Computed values

| Formula | System | Functional | Remark | Length of the shortest iridium–iridium bond [Å] | Ir-Ir bond length (max) [Å] | Ir–Al(ads) bond length [Å] |
|---|---|---|---|---|---|---|
| clean Ir(111) | surface Ir atom (bonded to 9 Ir, and to Al of the adsorbate; level with the adsorbate-free surface's top heavy atom; one of 2 alike) beside the adsorbed product of the step AlMe2(OiPr) → AlMe(OiPr)* + Me*, surface concentration Γ = 0.98 nm⁻² | r²SCAN+rVV10 | the product may have lower forms | 2.68 | 2.79 | 2.54 |